First-principles data

The (001) face of RbCu2I3 (#62) (16.6-Å-thick slab) was studied in r²SCAN, where its electron affinity equals 2.76 eV.
Within r2SCAN+D3(BJ)-ATM, the (001) face of K2VBr6 (#12) (17.8-Å-thick slab) is found to have an electron affinity of 5.52 eV.
The (100) face of AgCuS (#62) (4.0-Å-thick slab) was studied in PBEsol, where its electron affinity equals 3.30 eV.
Within r²SCAN, the (001) face of YFeF6 (#225) (8.2-Å-thick slab) is found to have an electron affinity of 6.01 eV.
Within PBEsol, the (001) face of LiMnF4 (#14) (13.1-Å-thick slab) is found to have an electron affinity of 5.28 eV.
A nanosheet of CdClI (#11) (3L) was studied in r2SCAN+D3(BJ), where its electron affinity equals 3.53 eV.
The (010) face of YbBr2 (#60) (8.1-Å-thick slab) was studied in HSE06, where its electron affinity equals 2.52 eV.
The (0001) face of ilmenite ZnSnO3 (18.7-Å-thick slab) was studied in LDA, where its electron affinity equals 5.61 eV.
The (11-20) face of SrMg5P4 (#164) (6.3-Å-thick slab) was studied in HISS, where its electron affinity equals 3.11 eV.
A sheet of InGeS3 (C2/m) (1 layer) was studied in PBEsol+D3(BJ), where its electron affinity equals 4.56 eV.
The (010) face of In3Ga2P4Sb (#8) (6.2-Å-thick slab) was studied in r²SCAN, where its electron affinity equals 4.59 eV.
A (110)-oriented slab of MgC2 (with a thickness of about 14 Å) was studied in LDA, where its electron affinity equals 4.44 eV.